Computed values

## ordered GaTe0.25Se0.75, sheet
SevenNet-0 (machine-learned potential) results
E_mix (reference: GaTe and GaSe sheets of the same type): 7.468 meV/atom

## Ga3TeSe2, sheet
DFT-LDA results
remark: doubtful: it includes the strain energy of another functional's geometry
E_mix (reference: GaTe and GaSe sheets of the same type): 8.130 meV/atom

## Ga3Te2Se, sheet
revPBE results
remark: doubtful: it includes the strain energy of another functional's geometry
E_mix (reference: GaTe and GaSe sheets of the same type): 8.562 meV/atom

## ordered GaTe0.5Se0.5, sheet
r2SCAN meta-GGA results
remark: doubtful: it includes the strain energy of another functional's geometry
E_mix (reference: GaTe and GaSe sheets of the same type): 14.01 meV/atom

## Ga6TeSe5, sheet
DFT-LDA results
remark: doubtful: it includes the strain energy of another functional's geometry
E_mix (reference: GaTe and GaSe sheets of the same type): 5.329 meV/atom